We ran r2SCAN on VAl2 [P6/mmm] and found that its basal-plane ρλ is 12.18 10⁻¹⁶ Ω m² and its out-of-plane (c-axis) ρλ product is 10.16 10⁻¹⁶ Ω m². When PdAuGaSb [P3m1] (lattice fixed to that of PdAuSnSb) is calculated with PBEsol, the basal-plane ρλ is 11.47 10⁻¹⁶ Ω m² and the out-of-plane (c-axis) ρλ product is 14.06 10⁻¹⁶ Ω m². When WTiC2 [P-6m2] is calculated with r2SCAN, the basal-plane ρλ is 12.35 10⁻¹⁶ Ω m² and the out-of-plane (c-axis) ρλ product is 15.04 10⁻¹⁶ Ω m². We ran PBE on rock-salt zirconium nitride (biaxially strained by -3% in the (001) plane) and found that its basal-plane ρλ is 6.273 10⁻¹⁶ Ω m², its out-of-plane (c-axis) ρλ product is 6.881 10⁻¹⁶ Ω m², its E_strain is 46.19 meV/atom and its ⟨σ∥⟩ (tension positive) is -21.71 GPa. We ran r2SCAN on 4H-silver (biaxially strained by -3% in the (0001) plane) and found that its basal-plane ρλ is 8.081 10⁻¹⁶ Ω m², its out-of-plane (c-axis) ρλ product is 9.008 10⁻¹⁶ Ω m² and its ⟨σ∥⟩ (tension positive) is -7.426 GPa. We ran PBEsol on AgAl3 [I4/mmm] and found that its basal-plane ρλ is 6.477 10⁻¹⁶ Ω m² and its out-of-plane (c-axis) ρλ product is 7.268 10⁻¹⁶ Ω m². When ZrMoGe2 [R-3m] is calculated with PBEsol, the basal-plane ρλ is 13.03 10⁻¹⁶ Ω m² and the out-of-plane (c-axis) ρλ product is 30.29 10⁻¹⁶ Ω m². We ran PBEsol on Hf2CuAl [P4/mmm] (on the lattice of Ti2CuAl) and found that its basal-plane ρλ is 9.791 10⁻¹⁶ Ω m², its isotropic Poisson ratio (VRH) is 0.311, its polycrystalline longitudinal elastic wave velocity vl is 5.218 km s⁻¹, its polycrystalline transverse sound velocity is 2.735 km s⁻¹ and its Debye characteristic temperature from elastic data is 371.6 K. We ran PBEsol on NaTiSe2 [R-3m] (lattice fixed to that of NaTiS2) and found that its basal-plane ρλ is 11.66 10⁻¹⁶ Ω m² and its out-of-plane (c-axis) ρλ product is 50.12 10⁻¹⁶ Ω m². When AuAg2In [P3m1] is calculated with PBEsol, the basal-plane ρλ is 12.57 10⁻¹⁶ Ω m², the out-of-plane (c-axis) ρλ product is 13.10 10⁻¹⁶ Ω m², the isotropic Poisson ratio (VRH) is 0.389, the polycrystalline longitudinal elastic wave velocity vl is 3.412 km s⁻¹, the polycrystalline transverse sound velocity is 1.452 km s⁻¹ and the Debye characteristic temperature from elastic data is 186.1 K. We ran PBEsol on anti-NiAs-type niobium nitride (+2.4% biaxial strain in (0001), no Poisson relaxation) and found that its basal-plane ρλ is 22.78 10⁻¹⁶ Ω m², its out-of-plane (c-axis) ρλ product is 15.04 10⁻¹⁶ Ω m², its E_strain is 29.87 meV/atom and its ⟨σ∥⟩ (tension positive) is 17.99 GPa. When L12 PtCu3 (biaxially strained by +0.75% in the (111) plane) is calculated with r2SCAN, the basal-plane ρλ is 9.309 10⁻¹⁶ Ω m², the out-of-plane (c-axis) ρλ product is 8.088 10⁻¹⁶ Ω m², the E_strain is 1.304 meV/atom and the ⟨σ∥⟩ (tension positive) is 2.228 GPa.